crystal  symmetry  system  functional  result
monoclinic ordered InP0.8Sb0.2  #8  uniaxial [100] strain of +3%  Hartree-Fock  energy difference ΔE with respect to the unstrained lattice 9.317 meV per atom; tension-positive uniaxial stress 3.503 GPa
Al4P3As  Amm2  -  r2SCAN  cell volume per atom 21.1 Å³/atom
tetragonal Cu2LiAsS4  #121  -  PBEsol  C13 54.50 GPa; C33 86.07 GPa; C44 35.25 GPa; VRH Poisson's ratio 0.325; longitudinal wave velocity of the polycrystalline aggregate 5.068 km s⁻¹; transverse sound velocity vt of the polycrystalline aggregate 2.582 km s⁻¹
InGa5P3As3  P3m1  -  HLE16  calculated minimum direct band gap 0.669 eV